First-principles data

With DFT-r2SCAN, we obtain for Sc2GeP (R-3m) a field gradient Vzz (Sc) of -0.39 ×10²¹ V/m², a field gradient's asymmetry (Sc) of 0.00, a quadrupole coupling size (Sc) of 2.09 MHz, a highest NQR line (Sc) of 0.448 MHz, a field gradient Vzz (Ge) of -16.1 ×10²¹ V/m² and a field gradient's asymmetry (Ge) of 0.00. With DFT-r2SCAN, we obtain for La2Pt2Ag (P4/mbm) a field gradient Vzz (La) of -5.35 ×10²¹ V/m², a field gradient's asymmetry (La) of 0.81, a quadrupole coupling size (La) of 26.6 MHz, a highest NQR line (La) of 5.31 MHz, a field gradient Vzz (Ag) of 9.01 ×10²¹ V/m² and a field gradient's asymmetry (Ag) of 0.00. Calculations on MgFeSnF6 (C2) with r2SCAN+U yield a field gradient Vzz (Mg) of 0.72 ×10²¹ V/m², a field gradient's asymmetry (Mg) of 0.38, a quadrupole coupling size (Mg) of 3.46 MHz, a highest NQR line (Mg) of 1.01 MHz, a field gradient Vzz (Fe) of 15.7 ×10²¹ V/m² and a field gradient's asymmetry (Fe) of 0.10. Calculations on Hf2PtAs (P21/m) with DFT-r2SCAN yield a field gradient Vzz (As) of -5.53 ×10²¹ V/m², a field gradient's asymmetry (As) of 0.83, a quadrupole coupling size (As) of 41.6 MHz and a highest NQR line (As) of 23.1 MHz. With DFT-r2SCAN, we obtain for MgWPd6 (P4/mmm) a field gradient Vzz (Mg) of 0.29 ×10²¹ V/m², a field gradient's asymmetry (Mg) of 0.00, a quadrupole coupling size (Mg) of 1.39 MHz, a highest NQR line (Mg) of 0.417 MHz, a field gradient Vzz (W) of 4.10 ×10²¹ V/m² and a field gradient's asymmetry (W) of 0.00. Calculations on YRhPt2Ge2 (P-3m1) with DFT-r2SCAN yield a field gradient Vzz (Y) of -2.03 ×10²¹ V/m², a field gradient's asymmetry (Y) of 0.00, a field gradient Vzz (Ge) of 9.44 ×10²¹ V/m², a field gradient's asymmetry (Ge) of 0.00, a quadrupole coupling size (Ge) of 44.7 MHz and a highest NQR line (Ge) of 7.45 MHz. With r2SCAN+rVV10, we obtain for La10Re2Br15 (P-1) a field gradient Vzz (Re) of 55.8 ×10²¹ V/m², a field gradient's asymmetry (Re) of 0.63, a quadrupole coupling size (Re) of 2617 MHz and a highest NQR line (Re) of 736 MHz. Calculations on HgZrSe2 (R-3m) with r2SCAN+rVV10 yield a field gradient Vzz (Zr) of -2.55 ×10²¹ V/m², a field gradient's asymmetry (Zr) of 0.00, a quadrupole coupling size (Zr) of 10.9 MHz, a highest NQR line (Zr) of 3.26 MHz, a field gradient Vzz (Se) of 2.10 ×10²¹ V/m² and a field gradient's asymmetry (Se) of 0.00. With DFT-r2SCAN, we obtain for VPt3 (Pm-3m) a field gradient Vzz (V) of 0.00 ×10²¹ V/m². With DFT-r2SCAN, we obtain for Na3LaTb2S6 (C2/m) a field gradient Vzz (La) of 5.59 ×10²¹ V/m², a field gradient's asymmetry (La) of 0.11, a quadrupole coupling size (La) of 27.8 MHz and a highest NQR line (La) of 5.96 MHz. With DFT-r2SCAN, we obtain for SrNiCuGa (R3m) a field gradient Vzz (Sr) of -8.65 ×10²¹ V/m², a field gradient's asymmetry (Sr) of 0.00, a quadrupole coupling size (Sr) of 63.8 MHz, a highest NQR line (Sr) of 10.6 MHz, a field gradient Vzz (Ni) of 4.23 ×10²¹ V/m² and a field gradient's asymmetry (Ni) of 0.00. Calculations on K2MgZn3F12 (R-3m) with DFT-r2SCAN yield a field gradient Vzz (K) of 0.02 ×10²¹ V/m², a field gradient Vzz (Mg) of 0.69 ×10²¹ V/m², a field gradient's asymmetry (Mg) of 0.00, a quadrupole coupling size (Mg) of 3.30 MHz, a highest NQR line (Mg) of 0.990 MHz and a field gradient Vzz (Zn) of -0.99 ×10²¹ V/m². Calculations on Rb2KU2O7 (Cmcm) with r2SCAN+U yield a field gradient Vzz (K) of -0.25 ×10²¹ V/m², a field gradient's asymmetry (K) of 0.01, a quadrupole coupling size (K) of 0.369 MHz and a highest NQR line (K) of 0.185 MHz. Calculations on BaIrAl6 (P4/mmm) with DFT-r2SCAN yield a field gradient Vzz (Ba) of 6.96 ×10²¹ V/m², a field gradient's asymmetry (Ba) of 0.00, a quadrupole coupling size (Ba) of 39.7 MHz and a highest NQR line (Ba) of 19.9 MHz. With r2SCAN+U, we obtain for CrRhSnO6 (P42nm) a field gradient Vzz (Sn) of 7.24 ×10²¹ V/m² and a field gradient's asymmetry (Sn) of 0.09. With DFT-r2SCAN, we obtain for KBa2Al2F11 (I4/mmm) a field gradient Vzz (K) of -0.46 ×10²¹ V/m², a field gradient's asymmetry (K) of 0.00, a quadrupole coupling size (K) of 0.673 MHz, a highest NQR line (K) of 0.337 MHz, a field gradient Vzz (Ba) of -3.53 ×10²¹ V/m² and a field gradient's asymmetry (Ba) of 0.00.